Computed values

ScZr2S4 in P2/m by DFT-r2SCAN => width of the hyperbolic range of photon energy 0.00 eV, chroma C* 35, lightness L* 62, redness a* 25, yellowness b* 25, least plasma energy over polarisations 3.55 eV
AcAl2 in P6_3/mmc by DFT-r2SCAN => width of the hyperbolic range of photon energy 0.00 eV, chroma C* 1, lightness L* 85, redness a* -1, yellowness b* -1, least plasma energy over polarisations 3.82 eV
BaCu2 in P6/mmm by DFT-r2SCAN => width of the hyperbolic range of photon energy 0.00 eV, chroma C* 4, lightness L* 75, redness a* 4, yellowness b* -1, least plasma energy over polarisations 3.56 eV
Mg2Cd in I4_1/amd by DFT-r2SCAN => width of the hyperbolic range of photon energy 0.00 eV, chroma C* 0.00, lightness L* 95, redness a* 0.00, yellowness b* 0.00, least plasma energy over polarisations 6.89 eV